•Si≡Si_2O centre near the interface of Si(001)/SiO2/Al:HfO2, in the silicon, 0.6 Å away from interface 1 with SiO2, top (001) face | TASK (remark: one site in one model; one charge is only metastable; the same calculation in HSE06 failed its lab check) | ε(+1/0) − E_VBM, Si: -0.11 eV
SiO2 on Si(001), model 4, Si dangling bond (backed by three Si, a model of the Pb1 centre) near the interface, distance from interface 2 into the Si: 0.8 Å | TASK (remark: one site in one model; one charge is only metastable; the same calculation in HSE06 failed its lab check) | ε(+1/0) − E_VBM, Si: -0.39 eV
interstitial H near the interface of Hf0.5Zr0.5O2/SiO2 on Si(001), 0.3 Å into the amorphous SiO2 from interface 4, the lower (001) face of Si against SiO2, bonded to 1 O at charge +1, bonded to 1 Si at charge -1 | HISS (remark: one site in one model; one charge is only metastable; the same calculation in HSE06 missed its lab check) | ε(+1/0) − E_VBM, Si: 1.60 eV
a Si vacancy near the interface of Si3N4 on Si(001), 3.8 Å into the Si from interface 2, at a site bonded to 4 Si | DFT (r2SCAN) (remark: one site in one model; includes a wider rearrangement of the stack; the same calculation in HSE06 missed its lab check) | ε(0/-1) − E_VBM, Si: 0.47 eV
an O vacancy near the interface of Al2O3 on Si(001), 3.8 Å into the amorphous Al2O3 from interface 2, the lower (001) face of Si against Al2O3, at a site bonded to 3 Al | hybrid DFT (HSE06) (remark: one site in one model; a metastable level; includes a wider rearrangement of the stack; not converged with the cell's size; an unsure charge correction; a lower structure may be missing; this method missed its lab check) | ε(+2/+1) − E_VBM, Si: 0.85 eV | EC − Et (+2/+1, Si): 0.28 eV | E(+2/+1) − EV, with EV of amorphous Al2O3: 3.96 eV | thermodynamic transition level (+2/+1), energy below the conduction band minimum of amorphous Al2O3: 1.47 eV
interstitial hydrogen near the interface between Si4O5N2 and Si(001), d = 0.5 Å from interface 1 into a-Si4O5N2, bonding: 1 Si (q = +1), 1 Si (q = -1) | TASK (remark: one site in one model; a metastable level in HSE06; includes a wider rearrangement of the stack; a lower state of another sort isn't counted; the H stays a proton, with its electrons on the stack's own atoms; not converged with the cell's size; the same calculation in HSE06 missed its lab check) | ε(+1/0) − E_VBM, Si: 0.82 eV
Si dangling bond back-bonded to three Si atoms near the interface of a Si(001)/SiO2/Al2O3 stack, bottom interface Si(001)/SiO2, no. 4, 0.7 Å on the Si side | hybrid DFT (HSE06) (remark: one site in one model; one charge is only metastable; this method failed its lab check) | ε(+1/0) − E_VBM, Si: -0.02 eV | EC − Et (+1/0, Si): 1.14 eV | E(+1/0) − EV, with EV of amorphous Al2O3: 3.15 eV | thermodynamic transition level (+1/0), energy below the conduction band minimum of amorphous Al2O3: 2.29 eV | E(+1/0) − EV, with EV of amorphous SiO2: 3.64 eV | thermodynamic transition level (+1/0), energy below the conduction band minimum of amorphous SiO2: 3.84 eV